First-principles data

According to r2SCAN + a wind-force scattering model, the exchange of a host Ru atom with a neighboring Ru vacancy in Ru2Al3 [No. 139] (jump vector (0, 0, -0.21) in fractional coordinates, jump length 3.02 Å) (remark: this method missed its lab check; its sign is often wrong in transition metals) has a wind effective valence times resistivity, K, with the current parallel to the atomic jump (negative sign for a wind force along the electron flow) of -370 μΩ·cm. At the r2SCAN + a wind-force scattering model level, the migration of a substitutional Si impurity atom into a neighboring V_Ta in Ta [No. 229] (jump vector (0.5, 0.5, 0.5) in fractional coordinates, jump length 2.86 Å) (remark: this method missed its lab check; its sign is often wrong in transition metals) shows a wind effective valence times resistivity, K, with the current parallel to the atomic jump (negative sign for a wind force along the electron flow) of 103 μΩ·cm. According to RPBE + a wind-force scattering model, the exchange of a host Al atom with a neighboring Al vacancy in Ni2Al3 [No. 164] (Al(2d) → equivalent Al(2d), d = 2.73 Å, jump vector (0.33, 0.67, -0.3) in units of a, b, c) (remark: the same calculation in r2SCAN missed its lab check; its sign is often wrong in transition metals) has a wind effective valence times resistivity, K, with the current parallel to the atomic jump (negative sign for a wind force along the electron flow) of -133 μΩ·cm. According to LAK + a wind-force scattering model, the jump of one host Al atom into a neighboring Al vacancy in PtAl [P213] (3.02 Å jump with fractional vector -0.19, 0.31, 0.5) (remark: the same calculation in r2SCAN missed its lab check; its sign is often wrong in transition metals) has a wind effective valence times resistivity, K, with the current parallel to the atomic jump (negative sign for a wind force along the electron flow) of -44 μΩ·cm. At the LAK + a wind-force scattering model level, the exchange of a host Si atom with a neighboring Si vacancy in ZrSi2 [No. 63] (diffusion step of 3.48 Å between Si sites, from 4c (closest atom Si, 2.39 Å away) to 4c (closest atom Si, 2.60 Å away), displacement -0.5, 0.2, 0 in lattice coordinates) (remark: the same calculation in r2SCAN missed its lab check; the scattering model may not suit this case; the calculated sign isn't robust; its sign is often wrong in transition metals) shows a wind effective valence times resistivity, K, with the current parallel to the atomic jump (negative sign for a wind force along the electron flow) of -7 μΩ·cm. At the LAK + a wind-force scattering model level, the exchange of a host Ti atom with a neighboring Ti vacancy in Ti5Si3 [No. 193] (3.12 Å hop from the 4d to the 6g Ti sublattice, along (-0.08, 0.33, 0.25) in crystal coordinates) (remark: the same calculation in r2SCAN missed its lab check; may be far off, as the crystal has few carriers; its sign is often wrong in transition metals) shows a wind effective valence times resistivity, K, with the current parallel to the atomic jump (negative sign for a wind force along the electron flow) of 104 μΩ·cm. According to LAK + a wind-force scattering model, the jump of one solute Si atom into a neighboring Ag vacancy in Ag [Fm-3m] (2.9 Å jump with fractional vector 0, 0.5, 0.5) (remark: the same calculation in r2SCAN missed its lab check) has a wind effective valence times resistivity, K, with the current parallel to the atomic jump (negative sign for a wind force along the electron flow) of -683 μΩ·cm. According to PBEsol + a wind-force scattering model, the vacancy-mediated jump of one V solute atom into an adjacent vacant Ir site in Ir [No. 225] (jump vector (0, 0.5, 0.5) in fractional coordinates, jump length 2.72 Å) (remark: the same calculation in r2SCAN missed its lab check; not relaxed in its magnetic state; its sign is often wrong in transition metals) has a wind effective valence times resistivity, K, with the current parallel to the atomic jump (negative sign for a wind force along the electron flow) of 151 μΩ·cm. According to r2SCAN + a wind-force scattering model, the migration of a substitutional W impurity atom into a neighboring V_Ru in Ru [No. 194] (jump vector (0.33, 0.67, 0.5) in fractional coordinates, jump length 2.64 Å) (remark: this method missed its lab check; its sign is often wrong in transition metals) has a wind effective valence times resistivity, K, with the current parallel to the atomic jump (negative sign for a wind force along the electron flow) of 150 μΩ·cm, a K (= ρ·Z_wind, j ∥ c, negative along the electron flow) of 149 μΩ·cm and a K (Z_wind × ρ, electron wind), j ⊥ c, negative in the direction of electron flow of 153 μΩ·cm. At the LAK + a wind-force scattering model level, the jump of one solute V atom into a neighboring Mo vacancy in Mo [Im-3m] (2.73 Å jump with fractional vector 0.5, 0.5, 0.5) (remark: the same calculation in r2SCAN missed its lab check; its sign is often wrong in transition metals) shows a wind effective valence times resistivity, K, with the current parallel to the atomic jump (negative sign for a wind force along the electron flow) of 78 μΩ·cm. At the LAK + a wind-force scattering model level, the jump of one host Pd atom into a neighboring Pd vacancy in PdSi [Pnma] (2.91 Å jump with fractional vector -0.01, -0.5, -0.38) (remark: the same calculation in r2SCAN missed its lab check; its sign is often wrong in transition metals) shows a wind effective valence times resistivity, K, with the current parallel to the atomic jump (negative sign for a wind force along the electron flow) of -245 μΩ·cm. According to r2SCAN + a wind-force scattering model, the exchange of a host Hf atom with a neighboring Hf vacancy in HfSi2 [No. 63] (jump vector (0, -0.21, -0.5) in fractional coordinates, jump length 3.58 Å) (remark: this method missed its lab check; another atom leaves its site on the way; its sign is often wrong in transition metals) has a wind effective valence times resistivity, K, with the current parallel to the atomic jump (negative sign for a wind force along the electron flow) of 62 μΩ·cm, a wind-force coefficient for electromigration, K = ρZ*_wind, with j ∥ b (negative = force in the direction of electron flow) of 228 μΩ·cm and a K (= ρ·Z_wind, j ∥ c, negative along the electron flow) of -417 μΩ·cm.